DFT results

* CrRu5 in #65: MACE-MPA-0 (machine-learned potential) formation energy 0.10 eV/atom
* sodium hydroselenide in #12: rev-vdW-DF2 formation energy -0.52 eV/atom [measured: NaHSe (phase not stated): formation enthalpy = -0.402 eV/atom (298 K)]